Crystal	Space group	Case	Method	Remark	Result
isolated neutral Ti–Hg atom pair	-	pair energy minus the sum of the isolated-atom energies, lowest state found	scalar-relativistic ωB97M-V	not checked against measurements	interatomic potential energy U(r) at r = 2.2 Å 1.772 eV; interatomic potential energy U(r) at r = 2.4 Å 0.840 eV; interatomic potential energy U(r) at r = 2.6 Å 0.421 eV
rhodium monosilicide (RhSi)	Pnma, orthorhombic	freestanding nanowire (growth direction [001], diameter 0.47 nm), 8 atoms per unit cell, composition Rh4Si4, T = 300 K, transport along the wire axis	PBEsol on rescaled r²SCAN geometries	not checked against measurements; partly reconstructed from the ideal cut; gapped, so only thermal carriers conduct and the value is very unsure	ballistic conductance 0.0332 G₀; ballistic electrical conductance divided by cross-section area 0.0151 ×10¹⁵ S/m²; ballistic conductance per unit area normalised by its bulk value 0.0631; (σ/τ)/(σ/τ)_bulk at equal constant τ 0.0340
B3 aluminium phosphide	-	Mg at the Al position, defect charge -1, concentration 1e20 cm⁻³, carrier-phonon scattering not included	r²SCAN + T-matrix and Boltzmann transport	this method missed its lab check on dopants that give free carriers; the defect's scattering is probably a little low	average defect scattering rate of 1 THz phonons from the force-constant difference alone 0.043 ns⁻¹; average defect scattering rate of 1.5 THz phonons from the force-constant difference alone 0.24 ns⁻¹; average defect scattering rate of 2 THz phonons from the force-constant difference alone 0.95 ns⁻¹; average defect scattering rate of 3 THz phonons from the force-constant difference alone 20 ns⁻¹; average defect scattering rate of 4 THz phonons from the force-constant difference alone 78 ns⁻¹; average defect scattering rate of 6 THz phonons from the force-constant difference alone 42 ns⁻¹
gaseous TeMe⁺	-	triplet, cation of: methyltellurium	ωB97M-V//ωB97X-D3(BJ)	the singlet is spin-contaminated, so the true gap is probably about twice this	ΔE_elec(singlet − triplet) 0.33 eV
copper (Cu)	Fm-3m, cubic	Cl_Cu + O_i defect complex, 108 atoms in the defect-free supercell	RPBE on rescaled r²SCAN geometries	not checked against measurements; only an order of magnitude, with no vibrational entropy	equilibrium log₁₀[c_pair/(c1 c2)] in dilute solution at 100 °C (c1 and c2 for unpaired atoms, all concentrations per host atom) 6.8; equilibrium log₁₀[c_pair/(c1 c2)] in dilute solution at 400 °C (c1 and c2 for unpaired atoms, all concentrations per host atom) 4.3
Ru(0001)-p(2×2)-O (θ = 1/4, hcp sites)	-	C atom (in C3H9Si; bonded to 3 H and Si; one of 3 alike) of reacted SiMe3Cl (split into C3H9Si (on O) and Cl (on Ru)), adsorbed at a surface density of 0.99 × 10¹⁴ per cm²	r²SCAN+rVV10	other products may be lower	d_C-H 1.09 angstrom; d_C-Si 1.86 angstrom; height z (z = 0 at the top heavy atom of the adsorbate-free surface) 2.7 angstrom
cubic indium(III) phosphide	F-43m, cubic	Ir at the In position, at the chemical-potential limit giving the lowest formation energy, Δμ(Ir) = -1.09 eV, Δμ(In) = -0.02 eV (elemental references)	r²SCAN+rVV10 with HSE06 band edges	not checked against measurements	formation energy at the VBM for charge state +2 2.05 eV; formation energy at the VBM for charge state +1 2.37 eV; formation energy at the VBM for charge state 0 3.15 eV; formation energy at the VBM for charge state -1 4.23 eV; formation energy at the VBM for charge state -2 5.88 eV; formation energy at the VBM for charge state -3 8.01 eV
an isolated pair of neutral Cu and Ru atoms	-	lowest electronic state found, classical scattering by the repulsive part of the potential, by centre-of-mass energy	scalar-relativistic MP2	not checked against measurements; less sure, as one determinant describes the pair poorly	diffusion cross-section Q⁽¹⁾ at E = 100 eV 3.91 Å²; diffusion cross-section Q⁽¹⁾ at E = 300 eV 2.49 Å²; diffusion cross-section Q⁽¹⁾ at E = 1000 eV 1.40 Å²; diffusion cross-section Q⁽¹⁾ at E = 3000 eV 0.766 Å²
beta-trisilicon tetranitride	P6_3/m, hexagonal	vanadium at the Si position, 1 × 10^20 defects per cm^3, each with charge -1 and 2 unpaired electrons, no phonon scattering by free carriers	HSE06 (partly with r²SCAN force constants) + T-matrix and Boltzmann transport	the same calculation in r2SCAN missed its lab check on dopants that give free carriers; the defect's scattering is probably a little low; leaves out scattering by the defect's spin or reorientation; this method makes the pure crystal's conductivity far too high	mode-averaged phonon-defect scattering rate at ν = 2 THz 1.2 ns⁻¹; mode-averaged phonon-defect scattering rate at ν = 3 THz 20 ns⁻¹; mode-averaged phonon-defect scattering rate at ν = 4 THz 62 ns⁻¹; mode-averaged phonon-defect scattering rate at ν = 6 THz 210 ns⁻¹; mode-averaged phonon-defect scattering rate at ν = 8 THz 160 ns⁻¹; mode-averaged phonon-defect scattering rate at ν = 12 THz 120 ns⁻¹
an O vacancy near the interface of amorphous HfO2 on amorphous InGaZnO4	-	2.4 Å into the amorphous InGaZnO4 from interface 1, at a site bonded to 1 Ga + 2 In + 1 Zn	HSE	one site in one model; one charge is only metastable; the glass itself may hold the carrier; includes a wider rearrangement of the stack; not converged with the cell's size; a lower structure may be missing; this method missed its lab check	ε(+2/+1) − E_VBM, a-InGaZnO4 3.58 eV; EC − Et (+2/+1, a-InGaZnO4) -0.96 eV; ε(+2/+1) − E_VBM, a-HfO2 3.33 eV; EC − Et (+2/+1, a-HfO2) 2.23 eV; ε(+2/0) − E_VBM, a-InGaZnO4 2.98 eV; EC − Et (+2/0, a-InGaZnO4) -0.36 eV
amorphous Al2O3 with 7.2 F atoms/nm²	-	surface Al atom (bonded to 4 O and F, and to O of the adsorbate; 1.9 Å below the adsorbate-free surface's top heavy atom) beside intact adsorbed N2O, adsorbed at a surface density of 0.90 × 10¹⁴ per cm²	r²SCAN on r²SCAN+rVV10 geometries	one small patch, and a learned potential made the glass; the surface is metastable, as it has a lower form	Bader effective charge of aluminum in the ground state 2.52 e; Bader atomic charge q(Al) in the core-hole final state, hole charge counted 2.98 e
Si28B24N54C8H10 model of amorphous SiBCN with 8 at.% hydrogen	-	reaction B-N + NH3 → B-NH2 + H-N of one molecule with one B-N bond, single site chosen for a low-energy product: bond length 1.51 Å, B under attack bound to 3 N, departing N bound to 1 B and 2 Si with angles of 96° and 105° to that bond	rev-vdW-DF2 on r²SCAN+rVV10 geometries	the same calculation in r2SCAN+rVV10 missed its lab check on reaction energies; the glass is a bond-switching model; this glass's gap and easiest reactions may be those of defects	ΔEr with respect to the isolated gas molecule and the empty glass host (exothermic if < 0) -2.18 eV